First-principles data

Calculations on Ga2O3 (P63/mmc) with r2SCAN meta-GGA yield an electron effective mass of 0.25 m_e. Measurements on Ga2O3 (β, C2/m) find an electron mass of 0.284 m_e (single crystal, 300 K, isotropic, no detectable anisotropy, n-type, optical Hall effect).
With r2SCAN meta-GGA, we obtain for CaZr2Ir2 (No. 139) an interband ε2 (3 eV) of 10 and an interband ε2 (5 eV) of 13.